{"formula": "CsHSO₃", "sg": "R3m, no. 160", "xc": "DD-r²SCANH with spin-orbit coupling", "minimum direct energy gap less the fundamental gap with the dielectric-dependent hybrid DD-r²SCANH [eV]": 0.07}
{"formula": "Sr₂Sb₂O₂S₃", "sg": "C2, no. 5", "xc": "DD-r²SCANH with spin-orbit coupling", "minimum direct energy gap less the fundamental gap with the dielectric-dependent hybrid DD-r²SCANH [eV]": 0.06}
{"formula": "Zn₃Ta₂O₈", "sg": "C2/c, no. 15", "xc": "DD-r²SCANH with spin-orbit coupling", "minimum direct energy gap less the fundamental gap with the dielectric-dependent hybrid DD-r²SCANH [eV]": 0.00}
{"formula": "K₂Ti₂O₅", "sg": "C2/m, no. 12", "xc": "DD-r²SCANH", "minimum direct energy gap less the fundamental gap with the dielectric-dependent hybrid DD-r²SCANH [eV]": 0.01}
{"formula": "KLiMgTe₂", "sg": "I-4m2, no. 119", "xc": "DD-r²SCANH with spin-orbit coupling", "minimum direct energy gap less the fundamental gap with the dielectric-dependent hybrid DD-r²SCANH [eV]": 0.08}
{"formula": "MgF₂·4H₂O", "sg": "I4/m, no. 87", "xc": "DD-r²SCANH", "minimum direct energy gap less the fundamental gap with the dielectric-dependent hybrid DD-r²SCANH [eV]": 0.09}
{"formula": "NaSiBO₄", "sg": "I-4, no. 82", "xc": "DD-r²SCANH", "minimum direct energy gap less the fundamental gap with the dielectric-dependent hybrid DD-r²SCANH [eV]": 0.05}
{"formula": "elpasolite Cs2NaScF6", "sg": "Fm-3m", "xc": "DD-r²SCANH with spin-orbit coupling", "minimum direct energy gap less the fundamental gap with the dielectric-dependent hybrid DD-r²SCANH [eV]": 0.00}
{"formula": "NOI", "sg": "Pnma, no. 62", "xc": "DD-r²SCANH with spin-orbit coupling", "minimum direct energy gap less the fundamental gap with the dielectric-dependent hybrid DD-r²SCANH [eV]": 0.11}
{"formula": "Hg4CdO5", "sg": "C2", "xc": "DD-r²SCANH with spin-orbit coupling", "minimum direct energy gap less the fundamental gap with the dielectric-dependent hybrid DD-r²SCANH [eV]": 0.06}
{"formula": "KH4BO4", "sg": "I-4", "xc": "DD-r²SCANH", "minimum direct energy gap less the fundamental gap with the dielectric-dependent hybrid DD-r²SCANH [eV]": 0.31}
{"formula": "NaBaAs", "sg": "P6₃mc, no. 186", "xc": "DD-r²SCANH with spin-orbit coupling", "minimum direct energy gap less the fundamental gap with the dielectric-dependent hybrid DD-r²SCANH [eV]": 0.31}
{"formula": "Cs₂P₄S₁₁", "sg": "C2, no. 5", "xc": "DD-r²SCANH with spin-orbit coupling", "minimum direct energy gap less the fundamental gap with the dielectric-dependent hybrid DD-r²SCANH [eV]": 0.11}
{"formula": "LiBO2", "sg": "P21", "xc": "DD-r²SCANH", "minimum direct energy gap less the fundamental gap with the dielectric-dependent hybrid DD-r²SCANH [eV]": 0.00}
{"formula": "Ag₃BiS₃", "sg": "P-1, no. 2", "xc": "DD-r²SCANH with spin-orbit coupling", "minimum direct energy gap less the fundamental gap with the dielectric-dependent hybrid DD-r²SCANH [eV]": 0.13}
{"formula": "KCuPdSe₅", "sg": "P2₁/m, no. 11", "xc": "DD-r²SCANH with spin-orbit coupling", "minimum direct energy gap less the fundamental gap with the dielectric-dependent hybrid DD-r²SCANH [eV]": 0.08}
{"formula": "vacancy-ordered double perovskite Rb₂PdBr₆", "xc": "DD-r²SCANH with spin-orbit coupling", "minimum direct energy gap less the fundamental gap with the dielectric-dependent hybrid DD-r²SCANH [eV]": 0.11}
{"formula": "CuAlS₂", "sg": "P-4m2, no. 115", "xc": "DD-r²SCANH with spin-orbit coupling", "minimum direct energy gap less the fundamental gap with the dielectric-dependent hybrid DD-r²SCANH [eV]": 0.00}
{"formula": "Rb₂As₃", "sg": "Fmmm, no. 69", "xc": "DD-r²SCANH with spin-orbit coupling", "minimum direct energy gap less the fundamental gap with the dielectric-dependent hybrid DD-r²SCANH [eV]": 0.02}
{"formula": "Lu₂MgS₄", "sg": "Pnma, no. 62", "xc": "DD-r²SCANH with spin-orbit coupling", "minimum direct energy gap less the fundamental gap with the dielectric-dependent hybrid DD-r²SCANH [eV]": 0.00}
{"formula": "KTlF4", "sg": "P2/c", "xc": "DD-r²SCANH with spin-orbit coupling", "minimum direct energy gap less the fundamental gap with the dielectric-dependent hybrid DD-r²SCANH [eV]": 0.00}
{"formula": "K₄Tl₂SCl₄", "sg": "P4/mnc, no. 128", "xc": "DD-r²SCANH with spin-orbit coupling", "minimum direct energy gap less the fundamental gap with the dielectric-dependent hybrid DD-r²SCANH [eV]": 0.00}
{"formula": "CsBiTe₂", "sg": "R-3m, no. 166", "xc": "DD-r²SCANH with spin-orbit coupling", "minimum direct energy gap less the fundamental gap with the dielectric-dependent hybrid DD-r²SCANH [eV]": 0.16}
{"formula": "K₃Bi₂O₂F₅", "sg": "P4/nmm, no. 129", "xc": "DD-r²SCANH with spin-orbit coupling", "minimum direct energy gap less the fundamental gap with the dielectric-dependent hybrid DD-r²SCANH [eV]": 0.00}